compound; symmetry; method; wavenumber of the lowest-lying optical phonon at the Brillouin zone centre (negative if imaginary) [cm⁻¹]
PbCd5Se6; C2/m, monoclinic; SevenNet-l3i5 (machine-learned potential); 33.30